| Compound | Symmetry | Case | Method | Remark | Result |
|---|---|---|---|---|---|
| rhombohedral LaAlO3 | R-3c | F on O's site next to N on O's site | HSE06 | - | binding energy (positive if they attract) (between neutral defects) 3.60 eV |
| (201̄)-oriented monoclinic CoC₂O₄·2H₂O surface | C2/c | 2 H termination above O, from the bulk band edges | HSE06 | - | electron affinity 2.06 eV |
| cubic GaSb | - | defect pair of Si at the Sb position and a Ga vacancy | HSE06 | Si_Sb–v_Ga can rearrange into a lower defect; shallow levels aren't counted | highest stable charge -1 e; lowest stable charge -3 e |
| BaMgMnF7 | P21/c | (12-1) surface, ending in half a plane of F over half a plane of F and F, from the bulk band edges | r2SCAN+U | - | ionization energy 7.49 eV |